Formula; Symmetry; Theory; Remark; Result; lab value
ZnAl2Se3S; P1, no. 1; DFT-r2SCAN; signs depend on the cell's orientation; "piezoelectric matrix element d11 (strain-charge form) 0.0 pC/N; piezoelectric matrix element d12 (strain-charge form) 0.0 pC/N; piezoelectric matrix element d13 (strain-charge form) 0.0 pC/N; piezoelectric matrix element d14 (strain-charge form) -2.3 pC/N; piezoelectric matrix element d15 (strain-charge form) -0.4 pC/N; piezoelectric matrix element d16 (strain-charge form) 0.0 pC/N"; -
K2HfF6; C2/c, no. 15; DFT-r2SCAN; -; "electronic part of the relative permittivity (ε_el) 2.22; ionic contribution to the dielectric constant 5.53; real part of the refractive index 1.49; birefringence 0.027; optical reflectivity at photon energies below E_g 0.039; optical polarizability 8.82 Å³ per formula unit"; refractive index 1.449 (monoclinic, single crystal, least principal value)